1. N4ZnZr8 in P-1, neutral Zn_i center, 26-atom supercell, elemental reference states: r2SCAN ΔEf 1.23 eV
2. Au5BiMg in P4/mmm, neutral Au_Bi center, 28-atom supercell, elemental reference states: HSE06 (remark: doubtful: it includes the strain energy of another functional's geometry) ΔEf 0.30 eV